Calculations on neutral H at an interstitial site (H(i)) in Al1 Ga3 In3 Sb7 (space group No. 8) (supercell size: 42 atoms) with HSE06 (remark: doubtful) yield a net spin moment of the cell of 0.500 μB and a largest spin moment on one atom of 0.033 μB.
Calculations on a Ge dopant on a Ga site (GeGa) (site 1 of 4) in Al3 As6 Ga4 Sb1 (space group No. 160) (site fraction 1/12) with r2SCAN (remark: doubtful) yield a net spin moment of the cell of 0.250 μB and a largest spin moment on one atom of 0.038 μB.
Calculations on Au substituting for Ni in wolframite-type NiMoO4 (space group P2/c) (1 in 4) with PBEsol+SOC (remark: not the ground state; doubtful: the moment doesn't fit the electron count, so bands are partly filled on this k-mesh) yield a net spin moment of the cell of 5.6 μB, a largest spin moment on one atom of 1.481 μB and a largest orbital moment on one atom, in size of 0.150 μB.
With rVV10, we obtain for a neutral Cu interstitial in CrSCl (space group Pmmn) (24-atom cell) a net spin moment of the cell of 25 μB and a largest spin moment on one atom of 2.936 μB.
With r2SCAN, we obtain for a Ga dopant on an In site (GaIn) (site 1 of 2) in In3 Ni1 Sc4 (space group No. 123) (site fraction 1/12) (remark: doubtful) a net spin moment of the cell of 3.745 μB.
Calculations on neutral Li at an interstitial site (Li(i)) in Au1 K1 O2 (space group No. 63) (supercell size: 48 atoms) with r2SCAN yield a net spin moment of the cell of 1 μB and a largest spin moment on one atom of 0.110 μB.
With r2SCAN+rVV10, we obtain for a C dopant on a N site (CN) (6-fold site) in Ca3 N3 Nb1 (space group No. 63) (site fraction 1/12) (remark: doubtful: the cells may be in different spin or electronic states, so their differences needn't come from the stated change) a net spin moment of the cell of 0.333 μB and a largest spin moment on one atom of 0.081 μB.
With PBEsol, we obtain for a neutral P monovacancy (VP) (site 3 of 7) in Al1 Ga2 In4 P7 (space group No. 160) (supercell size: 42 atoms) (remark: doubtful: the moment doesn't fit the electron count, so bands are partly filled on this k-mesh) a net spin moment of the cell of 0.525 μB and a largest spin moment on one atom of 0.048 μB.
Calculations on Zr substituting for Ta in NaBi2TaO6 (space group R3) (1 in 4) with PBEsol yield a net spin moment of the cell of 1 μB and a largest spin moment on one atom of 0.152 μB.
Calculations on a neutral Cr monovacancy (VCr) (site 4 of 4) in Cr3 K1 S5 (space group No. 12) (supercell size: 36 atoms) with optB88-vdW (remark: not the ground state) yield a net spin moment of the cell of 30 μB and a largest spin moment on one atom of 2.873 μB.
Calculations on Ir substituting for Nb in NbVO5 (space group Pnma) (1 in 4) with optB88-vdW (remark: doubtful: the moment doesn't fit the electron count, so bands are partly filled on this k-mesh) yield a net spin moment of the cell of 1.5 μB and a largest spin moment on one atom of 0.669 μB.
Calculations on a Ce dopant on a Lu site (CeLu) (site 2 of 2) in X1-Lu2SiO5 (site fraction 1/8) with PBEsol+SOC yield a net spin moment of the cell of 0.961 μB, a largest spin moment on one atom of 0.893 μB and a largest orbital moment on one atom, in size of 0.569 μB.
Calculations on As substituting for S (5-fold site) in Y2S3 (space group Pnma) (4.17% As) with r2SCAN yield a net spin moment of the cell of 1 μB and a largest spin moment on one atom of 0.457 μB.
With PBEsol+SOC, we obtain for an Er dopant on a Ca site (ErCa) in K2NiF4-type Ca2SiO4 (site fraction 1/10) (remark: doubtful) a net spin moment of the cell of 1.881 μB, a largest spin moment on one atom of 2.035 μB and a largest orbital moment on one atom, in size of 2.943 μB.
With r2SCAN+rVV10, we obtain for a S dopant on an O site (SO) (site 1 of 2) in Mn3 Na1 O6 (space group No. 12) (site fraction 1/18) a net spin moment of the cell of 24 μB and a largest spin moment on one atom of 2.495 μB.
Calculations on neutral O at an interstitial site (O(i)) in Cr1 P1 Ta1 (space group No. 157) (supercell size: 27 atoms) with HSE06 (remark: doubtful: the run may have ended in a false, metastable or unconverged electronic or spin state) yield a net spin moment of the cell of 0.475 μB and a largest spin moment on one atom of 1.161 μB.
With LDA, we obtain for an Ir dopant on a Mg site (IrMg) in geikielite (MgTiO3) (site fraction 1/8) (remark: doubtful) a net spin moment of the cell of 0.442 μB and a largest spin moment on one atom of 0.100 μB.
With optB88-vdW, we obtain for a Cu dopant on a vanadium site (Cu(V)) in alpha-V2O5 (site fraction 1/8) a net spin moment of the cell of 2.003 μB and a largest spin moment on one atom of 1.123 μB.
Calculations on a B dopant on a C site (BC) in C2 Hf1 Si1 (space group No. 115) (site fraction 1/16) with r2SCAN yield a net spin moment of the cell of 0.967 μB and a largest spin moment on one atom of 0.303 μB.
Calculations on a neutral native Tl interstitial (Tl(i)) in F6 Ga1 Ni1 Tl1 (space group No. 149) (supercell size: 27 atoms) with mBEEF yield a net spin moment of the cell of 5 μB and a largest spin moment on one atom of 1.649 μB.
Calculations on a B dopant on a C site (BC) in C2 O6 Ti1 (space group No. 14) (doped with 25% boron) with PBEsol yield a net spin moment of the cell of 1 μB and a largest spin moment on one atom of 0.194 μB.
Calculations on a Sb dopant on a Mg site (SbMg) in Ge1 La2 Mg1 O6 (space group No. 148) (site fraction 1/7) with r2SCAN+rVV10 yield a net spin moment of the cell of 1 μB and a largest spin moment on one atom of 0.142 μB.
Calculations on Ag1 Cl6 K1 Os1 (space group No. 1) with PBEsol yield a net spin moment of the cell of 6 μB and a largest spin moment on one atom of 1.129 μB.
With WC, we obtain for a Pb dopant on a Mo site (PbMo) in scheelite-type BaMoO4 (space group No. 88) (site fraction 1/4) a net spin moment of the cell of 2 μB and a largest spin moment on one atom of 0.803 μB.